Calculated properties

According to DFT-PBEsol, O6 Pb2 Ti1 Zr1 (#107) has an a-axis length of 5.664 angstrom, a c-axis lattice parameter of 8.292 angstrom, a mass density of 8.107 g cm⁻³, a mean nearest-neighbour distance of 2.049 angstrom and an avg. distance from Pb to its 8 NNs of 2.705 angstrom.
At the DFT-PBEsol level, tellurium-site iodine in Pb1 Se1 Sn1 Te1 (#160) (substituted fraction x = 1/7) shows an a-axis length of 4.399 angstrom, a c-axis lattice parameter of 21.70 angstrom, an average nearest-neighbor distance at the 6-coordinate dopant site of 3.339 angstrom and a per-atom volume change ΔV/V_0 of 1.217 %.